First-principles data

[HSE] near-interface W_Ga plus H in an a-HfO₂/a-InGa₃Zn₂O₈ stack, 1.5 Å into the amorphous InGa3Zn2O8 from interface 1 (remark: one site in one model; includes a wider rearrangement of the stack; binding against interstitial H probably comes from the glass's unlike sites, not an attraction; not checked against measurements): binding energy (positive if bound) relative to interstitial H 4.9 Å into the amorphous InGa3Zn2O8 (Fermi level at mid-gap of amorphous InGa3Zn2O8) = 0.45 eV